DFT results

a 5-atom Sn cluster on Rh(111), unreacted with the surface by r2SCAN+rVV10 (remark: this method missed its lab check; the program warned about an electronic state; the slab's magnetism may be an artefact) => energy of the heaped or upright form less the flat-lying form 1.91 eV
Fe_6 cluster on TiN(111) with O at 100% of the next-layer N sites, adsorbed without reacting with the surface by r2SCAN+rVV10 (remark: this method missed its lab check; an idealized termination) => energy of the heaped or upright form less the flat-lying form -0.78 eV
supported Ti_3 cluster on bare m-HfO2(-111), adsorbed without reacting with the surface by GGA-PBEsol (remark: the same calculation in r2SCAN+rVV10 missed its lab check) => energy of the heaped or upright form less the flat-lying form 1.76 eV
5-atom In cluster on bare β-Si3N4(0001), adsorbed without reacting with the surface by GGA-PBEsol (remark: the same calculation in r2SCAN+rVV10 missed its lab check; the heaped form may be barely stable, or a saddle; the surface is metastable, as it has a lower form) => energy of the heaped or upright form less the flat-lying form 0.92 eV